1. tetragonal SnTe3 (102) [#123]: r2SCAN+rVV10 (remark: perhaps lowered by a distortion) surface energy 0.30 J/m2
2. tetragonal Cu2Ca5N4 [#130]: hybrid DFT (HSE06) theoretical band gap 1.21 eV